{"compound": "SrCoO2F", "space_group": "P21/m", "method": "HSE06", "magnetic moment [μB per atom]": 0.00}
{"compound": "YZrMnB6", "space_group": "Pbam", "method": "r²SCAN", "magnetic moment [μB per atom]": 0.00}